Q: What does PBEsol on HSE06 geometries give for niobium at the silicon position in α-quartz silica (charge 0, spin 1/2, about C2 symmetry, nucleus: Nb with 4 O at 1.89 to 1.90 Å, part of the defect and with the most spin) (remark: transition-metal guests' couplings missed their lab check; the orbital term is left out, and may be large)?
A: The anisotropic hyperfine constant b of ⁹³Nb (A∥ = a + 2b) is 80.4 MHz.

Q: What does PBEsol on HSE06 geometries give for Nb on Si's site in diamond cubic Si (Fd-3m) (charge 0, spin 1/2, about D2d symmetry, nucleus: Nb with 4 Si at 2.51 to 2.52 Å, part of the defect and with the most spin) (remark: transition-metal guests' couplings missed their lab check; the orbital term is left out, and may be large)?
A: The anisotropic hyperfine constant b of ⁹³Nb (A∥ = a + 2b) is -51.0 MHz.